DFT results

InRh<sub>5</sub>Ca<sub>2</sub>B<sub>2</sub> (P4/mbm, #127); r²SCAN; unscreened plasma energy of free electrons 3.58 eV; least unscreened plasma energy over polarisations 3.28 eV; lowest plasmon 12.74 eV; sunlight absorbed by an opaque piece 46 %; daylight through a 10 nm film 33 %; width of hyperbolic range 0.00 eV
Rh<sub>6</sub>SrGe<sub>3</sub>Si (P-6m2, #187); r²SCAN; unscreened plasma energy of free electrons 3.26 eV; lowest plasmon 17.22 eV; sunlight absorbed by an opaque piece 44 %; daylight through a 10 nm film 23 %; width of hyperbolic range 0.00 eV; mean interband ε2 from 800 to 2500 nm 35
NiFe<sub>3</sub>Mo<sub>2</sub> (P6<sub>3</sub>/mmc, #194); r²SCAN; unscreened plasma energy of free electrons 2.68 eV; least unscreened plasma energy over polarisations 2.14 eV; lowest plasmon 9.91 eV; plasmonic quality −ε1/ε2 at 633 nm 0.08; sunlight absorbed by an opaque piece 33 %; daylight through a 10 nm film 13 %
Ta3Al2 (P4132); r²SCAN; unscreened plasma energy of free electrons 1.79 eV; lowest plasmon 19.71 eV; sunlight absorbed by an opaque piece 42 %; daylight through a 10 nm film 17 %; mean interband ε2 from 800 to 2500 nm 39
In<sub>5</sub>IrNa (P4/mmm, #123); r²SCAN; unscreened plasma energy of free electrons 5.44 eV; lowest plasmon 12.03 eV; plasmonic quality −ε1/ε2 at 633 nm 0.41; sunlight absorbed by an opaque piece 32 %; daylight through a 10 nm film 18 %; width of hyperbolic range 0.00 eV
HfRh2Ag (P4/mmm); r²SCAN; unscreened plasma energy of free electrons 4.18 eV; least unscreened plasma energy over polarisations 3.63 eV; lowest plasmon 12.72 eV; sunlight absorbed by an opaque piece 45 %; daylight through a 10 nm film 13 %; width of hyperbolic range 0.00 eV
In<sub>2</sub>Rh<sub>4</sub>MgY (P4/mmm, #123); r²SCAN; unscreened plasma energy of free electrons 3.69 eV; lowest plasmon 13.11 eV; plasmonic quality −ε1/ε2 at 633 nm 0.15; sunlight absorbed by an opaque piece 45 %; daylight through a 10 nm film 27 %; width of hyperbolic range 0.00 eV
MoNb<sub>8</sub> (I4/mmm, #139); r²SCAN; unscreened plasma energy of free electrons 7.34 eV; least unscreened plasma energy over polarisations 6.88 eV; lowest plasmon 10.75 eV; plasmonic quality −ε1/ε2 at 633 nm 0.11; sunlight absorbed by an opaque piece 31 %; daylight through a 10 nm film 19 %